DFT results

With transition-state theory on rev-vdW-DF2//r2SCAN+rVV10 (no better than guessing on published processes), we obtain for the initial uptake of tricarbonyl(trimethylenemethane)ruthenium after the inhibitor aniline (100 Pa; a layer with a one-molecule gap in each cell wherever it stays) on bare NiSi(010), in the setting Pnma, whose b is the shortest axis versus amorphous SiO2 with 4.1 OH per nm² (under 10 Pa of precursor) (remark: this method missed its lab check on sticking probabilities; first steps on ideal surfaces, not a film's selectivity; one patch of a glass that a learned potential made; the reference surface relaxed to a lower form; the slab has a lower form; this approach missed its lab check on selectivity; uptake on NiSi(010) is rough) a log10 of the uptake rate on NiSi(010) over that on SiO2 at 150 °C of -0.5.